Simulation summary

Within r2SCAN, tetragonal C2Ca3Cd2Hf3 (P-4m2) is found to have a lattice constant a of 4.673 Å, a lattice constant c of 9.705 Å, a density of 7.087 g/cm³, a mean distance to the nearest neighbour of 2.511 Å, a shortest distance from C to its first shell of neighbours of 2.180 Å and a longest distance from C to its first shell of neighbours of 2.673 Å.
A sheet of W3S5Se (+2.25% uniaxial strain along a shortest lattice vector) was studied in GFN1-xTB (tight binding), where its energy relative to the unstrained cell equals 4.936 meV/atom and its uniaxial stress, positive in tension equals 2.276 N/m.
Within PBE+rVV10L, trigonal ordered Ta0.25Nb0.75Se2 (P3m1) is found to have a calculated band gap of 0.00 eV.
Within PET-OMat-S (machine-learned potential), NbCo2Pt (P4/mmm) (+2% uniaxial strain along [110]) is found to have an energy relative to the unstrained cell of 5.080 meV/atom and a uniaxial stress, positive in tension of 5.868 GPa.